Calculated properties

We ran r2SCAN on La2PSe (R-3m, #166) and found that its resistivity at 300 K of a square wire 8 nm wide in r2SCAN, with any correction for spin-orbit coupling is 44.3 μΩ cm, its Drude lifetime of the electrons at 300 K in r2SCAN, with any correction for spin-orbit coupling is 14.4 fs, its phonon-limited resistivity at 77 K by Ziman's formula in r2SCAN, with any correction for spin-orbit coupling is 3.42 μΩ cm, its plasma energy in r2SCAN, with any correction for spin-orbit coupling is 4.01 eV, its rise of the phonon-limited resistivity with temperature at 300 K in r2SCAN, with any correction for spin-orbit coupling is 0.361 % per K and its ratio of the highest to the lowest resistivity by direction in r2SCAN, with any correction for spin-orbit coupling is 1.19.
When Ti2SnO6 (P-31m, #162) is calculated with HSE06, the calculated band gap is 3.50 eV.
When the MnCoB3(1 5 1) surface (Cmcm, #63) is calculated with r2SCAN, the surface energy is 2.10 J/m².
When the La3Cu2(3-1-21) surface (R-3, #148) is calculated with r2SCAN, the work function is 3.02 eV.
We ran r2SCAN on ordered Ge0.25Si0.75O2 (P3221, #154) and found that its static dielectric constant is 4.8.
We ran r2SCAN+rVV10 on AgZnInSe3 (Cm, #8) and found that its highest vibration at Γ, without the longitudinal shift is 234 cm⁻¹, its frequency of the strongest infrared line is 209 cm⁻¹, its share of the strongest infrared line in the strength of all is 25 %, its strength of the strongest infrared line is 237 km/mol per formula unit and its strength per volume of all the infrared lines is 6.08 km/mol per Å³.
When Na3LaO3 (Pm-3m, #221) is calculated with r2SCANh (remark: without LO-TO splitting), the highest zone-center phonon is 366 cm⁻¹.
We ran G₀W₀@r2SCAN (with r2SCAN's spin-orbit coupling added) on Ca3Zr2O7 (Cmc21, #36) and found that its calculated least direct gap by G0W0 with spin-orbit coupling is 6.45 eV and its calculated excess of the least direct gap over the band gap by G0W0 with spin-orbit coupling is 0.11 eV.